PBEsol on HSE06 geometries run on AlN, substitutional yttrium on the aluminum site complexed with a missing aluminum atom, charge -1, spin 1, about Cs symmetry, nucleus: Al with 4 N at 1.86 to 1.90 Å, 1.86 Å from the atom with the most spin, mean of 2 alike (remark: the sign means little, as η is near 1) finished: ²⁷Al quadrupolar coupling constant = -3.50 MHz
r2SCAN on HSE06 geometries run on sapphire (Al2O3), substitutional rhodium on the aluminum site, charge -2, spin 1, about C3 symmetry, nucleus: Al with 6 O at 1.91 to 1.93 Å, 2.66 Å from the atom with the most spin finished: ²⁷Al quadrupolar coupling constant = 1.46 MHz, integrated spin magnetization in the atom's Voronoi volume = -0.004 electrons